Computed values

PBEsol+DMFT at 600 K predicts that O4Sr2Tc [I4/mmm] has a DMFT magnetic-ion character of the band-edge states (lesser of the two edge values, 0 if there is no gap or a broad band defines it) of 68 %.